r²SCAN+rVV10 run on amorphous SiO2 with 4.1 OH per nm², carrying the product of O-H* + Ru(EtCp)(dmpd) → O-Ru(EtCp)* + Hdmpd, reaction Ru(EtCp)* + H2 → RuH* + EtCpH, 1.45 nm² cell (remark: a structure isn't fully relaxed; one patch of a glass that a learned potential made; the precursor's own reaction is doubtful; the reference surface isn't in its lowest form; the reference surface relaxed to a lower form; the slab has a lower form) finished: bond distance of the new Ru-H bond in the final state = 1.56 Å
r²SCAN+rVV10 run on amorphous WO3 with 4.1 OH per nm² (a model of tungsten's native oxide), carrying the product of O-H* + Ru(EtCp)2 → O-Ru(EtCp)* + EtCpH, reaction Ru(EtCp)* + H2 → RuH* + EtCpH, slab cell with a surface area of 1.46 nm² (remark: one patch of a glass that a learned potential made; the reference surface relaxed to a lower form) finished: bond distance of the new Ru-H bond in the final state = 1.58 Å
r²SCAN+rVV10 run on amorphous Al2O3 at a coverage of 7.2 OH/nm² after conversion of one O-H* site to O-Ru(EtCp)* by Ru(EtCp)₂ with release of EtCpH, reaction Ru(EtCp)* + H2 → RuH* + EtCpH, slab cell with a surface area of 1.11 nm² (remark: one patch of a glass that a learned potential made; the reference surface relaxed to a lower form; the slab has a lower form) finished: bond distance of the new Ru-H bond in the final state = 1.55 Å